Q: What does r2SCAN give for wurtzite CuI [P63mc]?
A: The formation energy per atom is -0.19 eV per atom.
In the lab, CuI (marshite, F-43m) shows a formation enthalpy of -67.8 kJ/mol (298 K).

Q: What does r²SCAN+U give for tetragonal BaYCuFeO5 [I4/mmm]?
A: The formation energy per atom is -2.48 eV per atom.

Task: estimate the r2SCAN result for SrCuAsF7 [P21/c].
Answer: formation energy per atom -2.70 eV per atom

Q: What does r2SCAN give for tetragonal ScV2Ge [I41/amd]?
A: The formation energy per atom is -0.48 eV per atom.